Calculated properties

tetragonal Nb6TaZn in #139 was studied in hybrid DFT (HSE06), where its minimum optical phonon frequency ω_min at the Γ point (imaginary modes negative) equals 70.66 1/cm.